Simulation summary

Y4Pd15Sb (P4/mmm, no. 123)
functional: DFT-r2SCAN
colour CIELAB (L*): 75
colour CIELAB (a*): 1
colour CIELAB (b*): -7
colour CIELAB (C*): 7

RuBe2 (P6_3/mmc, no. 194)
functional: DFT-r2SCAN
resistivity times mean free path along worst axis: 10.6 ×10⁻¹⁶ Ω m²
spin polarisation of current: -5 %

Ca5Ag2Au2 (Cmce, no. 64)
functional: DFT-r2SCAN
calculated band gap with spin-orbit coupling: 0.00 eV

ordered Rb0.5K0.5PbBi (Imm2, no. 44)
functional: r2SCAN+rVV10
states at the Fermi level: 0.20 per eV per atom

CaMgAl (Amm2, no. 38)
functional: DFT-r2SCAN
volume: 24 Å³/atom

Ba5Sr2Ca2 (P-3m1, no. 164)
functional: DFT-r2SCAN
quadrupole coupling size (Ca): 0.915 MHz
highest NQR line (Ca): 0.191 MHz

Sc4RhGe8 (Pmm2, no. 25)
functional: DFT-r2SCAN
electrons per atom (filled shells, Ge 4p): 2.8
band centre from the Fermi level (filled shells, Ge 4p): -3.28 eV

CaPdPtGe2 (I-4m2, no. 119)
functional: DFT-r2SCAN
states at Fermi level with spin-orbit coupling: 0.50 per eV per atom